{"compound": "ordered PbZr0.5Ti0.5O3", "space_group": "R3m", "system": "interstitial Co atom (Co_{i})", "method": "DFT-r2SCAN", "remark": "this charge state isn't settled", "shortest Co–O bond length, q = -1 [Å]": 1.91}
{"compound": "zircon (ZrSiO4)", "system": "interstitial Co atom (Co_{i})", "method": "DD-RSH-CAM", "shortest Co–O bond length, q = +4 [Å]": 1.90, "shortest Co–O bond length, q = +3 [Å]": 1.91, "shortest Co–O bond length, q = +2 [Å]": 1.94, "shortest Co–O bond length, q = +1 [Å]": 1.97, "shortest Co–O bond length, q = -2 [Å]": 2.03}